compound  space group  system  functional  remark  result
In4GaAl2P7  Imm2  neutral Al vacancy (site 1 of 2), 28-atom cell  DFT-LDA  doubtful: the moment doesn't fit the electron count, so bands are partly filled on this k-mesh  net magnetic moment of the simulation cell (spin only) 0.507 μ_B; maximum local spin moment 0.139 μ_B
NbTaCr2C4  R-3m  -  SevenNet-0 (machine-learned potential)  -  elastic tensor component C44 108.3 GPa; Poisson's ratio from the Hill-averaged bulk and shear moduli 0.328; longitudinal wave velocity of the polycrystalline aggregate 6.416 km/s; polycrystalline transverse sound velocity 3.245 km/s; Debye temperature ΘD from the average sound velocity 501.8 K
CoW  P63/mmc  -  DFT (PBEsol)  -  electronic density of states near the Fermi level (within about 0.4 eV) 0.926 states/eV per atom
CdBa2H6  I4/mmm  neutral hydrogen vacancy defect (2-fold site), supercell of 36 atoms  DFT (PBEsol)  doubtful  net magnetic moment of the simulation cell (spin only) 0.481 μ_B; maximum local spin moment 0.008 μ_B
VGeO4  I41md  (110) surface, 6.6 Å film  WC  -  maximum local spin moment 1.203 μ_B
B5N2P2As  I-4m2  boron-site aluminum (next to 2 N), 1 of 25 replaced  TM  doubtful: it includes the strain energy of another functional's geometry  energy of substitution -0.2 eV
NbKO3  Amm2  neutral native oxygen interstitial, supercell of 30 atoms  r2SCAN meta-GGA  -  calculated widest DOS gap near the Fermi level EF 2.168 eV; calculated electronic gap between occupied and empty levels 2.168 eV
MnPtPd2  P4/mmm  Co substituting for Mn, 1 in 8  DFT (PBEsol)  -  energy of substitution 1.0 eV
PbCaSr2Se4  P2/m  neutral calcium antisite on the lead site, 32 atoms per supercell, pure elements as reference  HSE06 hybrid DFT  doubtful: it includes the strain energy of another functional's geometry  formation energy E_f -3.2 eV
Cd2SSe  P-4m2  selenium-site phosphorus, 1 of 8 replaced  PET-OMat-S (machine-learned potential)  -  energy of substitution 1.8 eV
pyrochlore Zr2La2O7  -  oxygen-site germanium (next to 4 La), 1 of 28 replaced  r2SCAN meta-GGA  -  calculated widest DOS gap near the Fermi level EF 2.382 eV; calculated electronic gap between occupied and empty levels 1.638 eV
AgPt9Mg2  P4/mmm  magnesium-site zinc, 1 of 4 replaced  DFT (PBEsol)  -  energy of substitution 1.0 eV